First-principles data

Co5Ni3Al18 (space group Cm)
functional: r²SCAN
V/N: 13.6 A^3/atom

Cs2TiSe3 (space group Cmcm)
functional: HSE
theoretical E_gap: 1.75 eV

Cs4PaO2(CO3)3 (space group C2/c)
functional: r²SCAN
spin splitting between the valence band edges: 0.11 eV
fully spin-polarised energy range at the bottom of the conduction band: 3.61 eV

SnP15 (space group P-1)
functional: r²SCAN+rVV10
intraband plasma frequency: 1.49 eV
rms Fermi velocity ⟨v_F²⟩^(1/2): 3.87 ×10⁵ m/s
electrical resistivity times electron MFP: 89.6 ×10⁻¹⁶ Ω m²
minimum plasma energy ħω_p: 0.60 eV
maximum plasma frequency: 2.40 eV
ρλ product along the best axis: 35.9 ×10⁻¹⁶ Ω m²

InHf2(PO4)3 (space group R-3c)
functional: r²SCAN+SOC
valence-band spin splitting: 0.00 meV
valence-band spin-splitting coefficient α: 0.00 eV Å
conduction band spin-splitting energy: 0.00 meV
spin-splitting parameter α of the conduction band: 0.00 eV Å

Gd10C4Cl17 (space group P-1)
functional: HSE
theoretical E_gap: 1.40 eV

L12 CrPt3
functional: r²SCAN
450 nm reflectance: 59 %
550 nm reflectance: 67 %
633 nm reflectance: 68 %
650 nm reflectance: 70 %

BiHgSbS4 (space group C2/m)
functional: r²SCAN+rVV10
electric field gradient (EFG) Vzz at bismuth nuclei: -17.2 ×10²¹ V/m²
asymmetry parameter of the electric field gradient at Bi: 0.29
absolute value of the nuclear quadrupole coupling constant of bismuth: 175 MHz
highest-frequency Bi NQR line: 29.0 MHz
electric field gradient (EFG) Vzz at antimony nuclei: -22.3 ×10²¹ V/m²
asymmetry parameter of the electric field gradient at Sb: 0.03

La2NiBi4 (space group P-4m2)
functional: r²SCAN+rVV10
absorptive part of the interband relative permittivity at 0.5 eV: 82
absorptive part of the interband relative permittivity at 0.75 eV: 45
absorptive part of the interband relative permittivity at 1 eV: 22
absorptive part of the interband relative permittivity at 1.25 eV: 13
absorptive part of the interband relative permittivity at 1.5 eV: 8.9
absorptive part of the interband relative permittivity at 2 eV: 7.9

KFeAuI5 (space group C2/c)
functional: r²SCAN+U+rVV10
electric field gradient (EFG) Vzz at potassium nuclei: 1.03 ×10²¹ V/m²
asymmetry parameter of the electric field gradient at K: 0.20
absolute value of the nuclear quadrupole coupling constant of potassium: 1.50 MHz
highest-frequency K NQR line: 0.754 MHz
electric field gradient (EFG) Vzz at iron nuclei: 2.05 ×10²¹ V/m²
asymmetry parameter of the electric field gradient at Fe: 0.10

La2Ni3Ga2 (space group Cmcm)
functional: r²SCAN
partial DOS of La 5d states at EF per eV and La atom: 0.71
partial DOS of La 4f states at EF per eV and La atom: 0.071
partial DOS of Ni 3d states at EF per eV and Ni atom: 0.52
partial DOS of Ga 4s states at EF per eV and Ga atom: 0.043
partial DOS of Ga 4p states at EF per eV and Ga atom: 0.37

cubic double perovskite Sr2NiMoO6
functional: r²SCAN+U
3d orbital population per Ni atom (occupied states): 8.2
centre of gravity of the occupied Ni 3d states with respect to the top of the valence band: -2.24 eV
4d orbital population per Mo atom (occupied states): 3.3
centre of gravity of the occupied Mo 4d states with respect to the top of the valence band: -4.44 eV
2p orbital population per O atom (occupied states): 5.1
centre of gravity of the occupied O 2p states with respect to the top of the valence band: -2.32 eV

Hf3Cu (space group P4/mmm)
functional: r²SCAN
partial DOS of Hf 5d states at EF per eV and Hf atom: 0.65
partial DOS of Cu 3d states at EF per eV and Cu atom: 0.088

Zr4InC3 (space group P63/mmc)
functional: r²SCAN
partial DOS of Zr 4d states at EF per eV and Zr atom: 0.32
partial DOS of In 5s states at EF per eV and In atom: 0.033
partial DOS of In 5p states at EF per eV and In atom: 0.17
partial DOS of C 2p states at EF per eV and C atom: 0.037

BaPdCuGe2 (space group I-4m2)
functional: r²SCAN
electric field gradient (EFG) Vzz at barium nuclei: -3.36 ×10²¹ V/m²
asymmetry parameter of the electric field gradient at Ba: 0.00
absolute value of the nuclear quadrupole coupling constant of barium: 19.2 MHz
highest-frequency Ba NQR line: 9.58 MHz
electric field gradient (EFG) Vzz at palladium nuclei: 3.08 ×10²¹ V/m²
asymmetry parameter of the electric field gradient at Pd: 0.00

Ti4Co5Ni (space group P4/mmm)
functional: r²SCAN
compression modulus: 166 GPa

RbMgAsS3 (space group P21/m)
functional: r²SCAN+rVV10 shifted to the HSE06 gap
theoretical absorption threshold measured from the band-gap energy: 0.43 eV
direct absorption onset at α = 10 μm⁻¹: 2.84 eV
direct absorption coefficient at 589 nm: 0.00 per μm
ideal solar cell efficiency η (thickness L = 0.5 μm, direct absorption): 10.7 %

KGdSiTe4 (space group P21)
functional: r²SCAN+rVV10
mean Bader effective charge QB of K: 0.82 e
mean Bader effective charge QB of Gd: 1.76 e
mean Bader effective charge QB of Si: 0.94 e
mean Bader effective charge QB of Te: -0.88 e

Ca4AgGa3 (space group Pmm2)
functional: r²SCAN
electric field gradient (EFG) Vzz at silver nuclei: 11.7 ×10²¹ V/m²
asymmetry parameter of the electric field gradient at Ag: 0.37

SrCaO2 (space group I41/amd)
functional: r²SCAN+SOC
r2SCAN+SOC band gap: 3.94 eV

La4NBr5 (space group C2/m)
functional: r²SCAN+rVV10
V/N: 29.1 A^3/atom

Ba2FeScO5 (space group Cmc21)
functional: r²SCAN+U
distance to the convex hull: 93 meV/atom
calculated density: 5.38 g/cc

Tl2SrBr4 (space group C2/m)
functional: r²SCAN+rVV10
splitting of the top two valence bands: 0.08 eV

NaHg2OsO4 (space group I-4m2)
functional: r²SCAN+rVV10
electron effective mass along c: 0.83 m_e

NiRuSe4 (space group P21/c)
functional: r²SCAN
elastic stiffness constant C11: 229 GPa
elastic stiffness constant C12: 36.0 GPa
elastic stiffness constant C13: 37.5 GPa
elastic stiffness constant C22: 243 GPa
elastic stiffness constant C23: 50.2 GPa
elastic stiffness constant C33: 236 GPa

Au12In3Al (space group P4/mmm)
functional: r²SCAN
density of states at the Fermi energy including spin-orbit interaction: 0.33 per eV per atom

CuVTe2 (space group P21/m)
functional: r²SCAN
volume scaling exponent of the magnetic moment: 0.54
K: 55.0 GPa

RuIrO4 (space group I41md)
functional: r²SCAN
absorptive part of the interband relative permittivity at 0.5 eV: 36
absorptive part of the interband relative permittivity at 0.75 eV: 30
absorptive part of the interband relative permittivity at 1 eV: 20
absorptive part of the interband relative permittivity at 1.25 eV: 16
absorptive part of the interband relative permittivity at 1.5 eV: 14
absorptive part of the interband relative permittivity at 2 eV: 6.0

BaCa6Mg2 (space group C2/m)
functional: r²SCAN
compression modulus: 19 GPa

Ca3BiP (space group P2/m)
functional: r²SCAN+rVV10
NN Ca–P separation: 2.73 Å
NN Ca–Bi separation: 3.24 Å

Sc2HfAuN (space group P4/mmm)
functional: r²SCAN
NN Sc–N separation: 2.18 Å
NN Hf–N separation: 2.20 Å
NN Hf–Au separation: 3.08 Å

Ge3As2Se6 (space group R-3m)
functional: GW (G0W0 from r²SCAN)
theoretical E_gap: 0.51 eV